Computed values

3R-NbS2 (#160), scheme: MBD-FI, parts: layers / the tool for HSE06 with many-body dispersion / exfoliation energy E_exf at the HSE06 level with no vdW term -3.3 meV Å⁻²
NaLiMo2O2Br2F8 (P-1), scheme: MBD-FI, parts: layers / the tool for HSE06 with many-body dispersion / exfoliation energy E_exf at the HSE06 level with no vdW term -2.0 meV Å⁻²